Task: estimate the PBEsol+DMFT result for Hf2V2C3N (Pmmm, No. 47) (with the lattice vectors of Hf2Ta2C3N).
Answer: theoretical VBM–CBM gap 0.0 eV

Q: What does HSE06 give for Cu5Al3 (Cmmm)?
A: The theoretical VBM–CBM gap is 0.0 eV.

Task: estimate the M06-SX result for Mg2CdZnO4 (P-4m2).
Answer: theoretical VBM–CBM gap 3.2 eV

Q: What does HSE06 give for pyrochlore indium disilicate?
A: The theoretical VBM–CBM gap is 3.8 eV.

In experiments on unstrained TaSe2 (2H, P63/mmc), the band gap is 0 eV (a metal, no gap).
Q: What does r2SCAN+D3(BJ)-ATM give for 2H-tantalum diselenide (under +1.12% shear between [1-100] and [0001])?
A: The theoretical VBM–CBM gap is 0.0 eV.

Task: estimate the GW (G0W0 from r2SCAN) result for Zn2Mg2SeTe3 (R3m, No. 160) (uniaxial strain ∥ [11-20]: +2%, transverse dimensions constant).
Answer: theoretical VBM–CBM gap 2.7 eV

Task: estimate the DD-RSH-CAM result for MgAgVO4 (I-4, No. 82).
Answer: theoretical VBM–CBM gap 5.5 eV

Q: What does r2SCAN+D3(BJ)-ATM give for Nb3Ag2 (Fmmm)?
A: The theoretical VBM–CBM gap is 0.0 eV.